Computed values

According to r2SCAN, Hf3Ga2Al2 in Immm has a hafnium 5d occupation number per atom of 3.2, a centroid of the occupied Hf 5d PDOS (EF = 0) of -2.13 eV, a gallium 4s occupation number per atom of 0.9, a centroid of the occupied Ga 4s PDOS (EF = 0) of -7.83 eV, a gallium 4p occupation number per atom of 2.3 and a centroid of the occupied Ga 4p PDOS (EF = 0) of -3.91 eV. According to r2SCAN, monoclinic Be2CuF8Sr in C2/m has a site-resolved magnetic moment (Cu) of 0.79 Bohr magnetons. At the r²SCAN + spin-orbit coupling level, C6H26N4O10S2 in P-1 shows a valence-band spin-splitting energy of 0.00 meV, a valence-band linear Rashba/Dresselhaus spin-splitting coefficient of 0.00 eV Å, a spin splitting of the conduction band of 0.00 meV and a spin-splitting coefficient αCB of 0.00 eV Å. According to r²SCAN+rVV10 shifted to the HSE06 gap, triclinic C16H17F3N2O2 in P-1 has a long-wavelength index of refraction of 1.74, a clamped-ion dielectric permittivity ε(∞) of 3.02, an index of refraction at 589 nm of 1.81, a birefringence Δn at long wavelengths of 0.311, an optical birefringence at 589 nm of 0.423 and an Abbe value of 11. According to r²SCAN+U, tetragonal GdMoO4 in I41/amd has an oxygen 2p occupation number per atom of 4.8 and an oxygen 2p band centre (filled states only, valence band top at zero) of -4.75 eV. At the r2SCAN level, orthorhombic Cu6MgZn5 in Cmmm shows a reflectance trough wavelength of 510 nm and a reflectance at the local minimum of the reflection spectrum of 31 %. According to r2SCAN, monoclinic AgMn2S4 in P2/m has a principal EFG component Vzz at the Ag site of -5.07 ×10²¹ V/m² and an Ag quadrupolar asymmetry parameter ηQ of 0.51. At the r2SCAN level, tetragonal AgGa2Y2 in P4/mbm shows a reflectance trough wavelength of 510 nm and a reflectance at the local minimum of the reflection spectrum of 40 %. At the r2SCAN level, PbTaNbO6 in P-31c shows an energy separation ΔE to the next valence band of 1.07 eV. According to r2SCAN, TaSbO4 in Pnna has a B/G of 1.94, a longitudinal sound velocity vL of 4.80 km s⁻¹, a transverse elastic wave velocity vt of 2.65 km s⁻¹, a mean sound velocity vm of 2.95 km s⁻¹, a Debye temperature of 368 K and a lower limit of lattice thermal conductivity of 0.98 W/mK. At the r2SCAN level, cubic IrMgScZn in F-43m shows a bulk modulus B0 of 117 GPa. At the r2SCAN level, Mg4Cu2Zn3 in C2/m shows an average Bader volume per Mg atom of 7.2 Å^3, an average Bader volume per Cu atom of 24.4 Å^3 and an average Bader volume per Zn atom of 24.4 Å^3. According to r²SCAN+rVV10, Ag5Br4Cl2 in C2/m has an intensity reflection coefficient at 450 nm of 12 %, an intensity reflection coefficient at 550 nm of 10 %, an intensity reflection coefficient at 633 nm of 9 % and an intensity reflection coefficient at 650 nm of 8 %. At the r²SCAN+rVV10 level, orthorhombic RbCaBr3 (rubidium calcium bromide) in Pnma shows a bulk modulus B0 of 23 GPa. According to r²SCAN+rVV10, monoclinic C6H3KN2O4 in Cc has an E_hull of 185 meV/atom, an atomisation energy per atom of 5.36 eV atom⁻¹ and a theoretical density of 1.92 g/cm3. According to r2SCAN, tetragonal La2Ni3Sb4 in P-4m2 has an average Bader volume per La atom of 23.1 Å^3, an average Bader volume per Ni atom of 15.3 Å^3 and an average Bader volume per Sb atom of 27.6 Å^3.